Calculations on orthorhombic PtPdGeSi in #26 (+0.8% uniaxial deformation along [001]) with r2SCAN yield a cell volume per atom of 15.7 Å3/atom.